First-principles data

formula, symmetry, system, theory, remark, width-normalized ballistic conductance [G₀/nm], area-specific ballistic conductance G_bal/A [×10¹⁵ S/m²], ballistic conductance per unit area relative to bulk, conductivity normalised by its bulk value at the same constant τ, ballistic conductance normalised by that of the bare film for the same transport direction
nickel monosilicide, "Pnma, no. 62", "isolated 3 nm thick (010) slab, 18 atomic planes, ordered array of 3.5 H adatoms per nm² on the upper surface, at 300 K, current flow in the [001] direction", RPBE on rescaled r2SCAN geometries, not checked against measurements, 13.9, 0.353, 0.720, 0.468, 0.896